Simulation summary

## ilmenite-type ZnTiO<sub>3</sub> in No. 148
Boltzmann equation in r2SCAN results
wave-like tunneling fraction of the lattice thermal conductivity at 300 K from the Boltzmann transport equation with r2SCAN: 9.24 %
κ<sub>L</sub>,max/κ<sub>L</sub>,min at 300 K (r2SCAN, BTE): 1.23
κ<sub>lat</sub> along the lowest-conductivity axis (T = 300 K, BTE, r²SCAN): 5.23 W/(m·K)
mean fractional phonon linewidth at T = 300 K from r²SCAN Boltzmann transport calculations: 3.19 %
average κ<sub>L</sub> (r2SCAN, 300 K): 6.04 W/(m·K)

## Na<sub>2</sub>PbO<sub>2</sub> in No. 60
HSE06 results
computed bandgap: 3.30 eV

## AgCuZnSnTe<sub>4</sub> in No. 82
Boltzmann equation in the hybrid HSE06 results
ratio of coherences' conductivity κ<sub>C</sub> to total lattice thermal conductivity at 300 K (Boltzmann equation, HSE06): 2.32 %
mean relative phonon linewidth at 300 K (HSE06): 2.1 %

## Sm<sub>2</sub>Ru in No. 62
Meep, on r2SCAN results
image contrast of the mask's dense lines: 92.9 %
mask-induced best-focus difference between two pitches: 13.0 nm